- conversion of the ring species cyclo[C(CH₂CH₃)(SiH₂)CHCHCHCH]* to cyclo[C(CH₂CH₃)(SiH)CHCHCHCH]* with release of H* onto Ni/Si-terminated NiSi(111): r²SCAN+rVV10//rev-vdW-DF2 (remark: not checked against measurements; the surface itself rearranges) reaction energy for separately adsorbed reactants and products -0.80 eV
- SiH₃* ⟶ SiH₂* + H* at the Ni-terminated (100) facet of δ-phase Ni₂Si (lattice constants b < a < c): rev-vdW-DF2 (remark: not checked against measurements) reaction energy for separately adsorbed reactants and products 0.37 eV
- clean Mo(110), reaction [C8H17S]* + MoCl5 → Cl* + [C8H17S]MoCl4* at a full inhibitor layer of 1-octanethiol (bound by OctSH → C8H17S* + ½ H2; 5.9 per nm²), 1.54 nm² supercell: r²SCAN+rVV10 (remark: not checked against measurements) energy of the adsorbed products relative to the separated reactants -1.08 eV, ΔE_rxn (separated reactants → separated products) 1.74 eV
- SiCl₂N(CH₃)₂* → N(CH₃)₂* + SiCl₂* step on the Si-terminated IrSi(011) surface, indexed with b < a < c: optB88-vdW//rev-vdW-DF2 (remark: not checked against measurements) reaction energy for separately adsorbed reactants and products 0.22 eV